Hf3AlN (Cmcm), Bi substituting for Hf (15-fold site), 1 in 18 by HSE → mean density of states in a window of roughly ±0.4 eV centred on EF 0.386 states/eV per atom
In3Al5N6P2 (P3m1), Mg substituting for Al (site 2 of 5), 1 in 15 by mBEEF → mean density of states in a window of roughly ±0.4 eV centred on EF 0.071 states/eV per atom
Ga2AgSe4 (P-42m, No. 111), In atom occupying an Ag lattice site, 1/4 substitution by GGA-PBEsol → mean density of states in a window of roughly ±0.4 eV centred on EF 0.358 states/eV per atom
V5Ba5O14 (P-3m1, No. 164), Br atom occupying an O lattice site (2-fold site), 1/14 substitution by TM (remark: doubtful) → mean density of states in a window of roughly ±0.4 eV centred on EF 0.380 states/eV per atom, DOS spin polarization near EF 23.01 %, net spin magnetisation per cell 3.239 μ_B, largest atomic spin magnetic moment 1.989 μ_B
CoAl3 (Cmcm), neutral B interstitial, 24-atom cell by HISS → mean density of states in a window of roughly ±0.4 eV centred on EF 0.222 states/eV per atom
Ti3VMoC5 (Cm) by GGA-PBEsol → mean density of states in a window of roughly ±0.4 eV centred on EF 0.356 states/eV per atom, VRH shear modulus G 215.6 GPa, VRH Young's modulus 522.1 GPa, max. Γ phonon freq. (computed cell) 676.8 cm-1, E_mix (ref. Ti3V2C5 and Ti3Mo2C5, both C2/m) -2.905 meV atom⁻¹, ν_VRH 0.211
Ni5Ta (Cmmm, No. 65) by HSE12 → mean density of states in a window of roughly ±0.4 eV centred on EF 0.381 states/eV per atom
Au3Y (Pmmn, No. 59), Ga atom occupying an Au lattice site (site 1 of 2), 1/24 substitution by GGA-PBEsol → mean density of states in a window of roughly ±0.4 eV centred on EF 0.357 states/eV per atom